DFT results

Task: estimate the r2SCAN+rVV10 result for Pnma PdSi(011) on Cmcm ZrSi2(010).
Answer: ideal work of separation 2.82 J/m^2, shortest distance across the interface 2.44 Å and V_CPD 0.69 eV

Task: estimate the r2SCAN+rVV10 result for P6/mmm SrAg5(0001)/P6_3/mmc Ho(0001).
Answer: ideal work of separation 2.36 J/m^2, shortest distance across the interface 2.86 Å and V_CPD 0.91 eV

Q: What does r2SCAN+rVV10 give for Fd-3m PrMg2(100) on P-4m2 Si3Ge(110) [diamond structure (100)] (remark: this method failed a lab check: work of separation)?
A: The ideal work of separation is 2.34 J/m^2.

Q: What does r2SCAN+rVV10 give for I4/mcm V5Si3(100) on P4/nmm BaZrN2(001) (remark: this method failed a lab check: work of separation)?
A: The ideal work of separation is 1.85 J/m^2.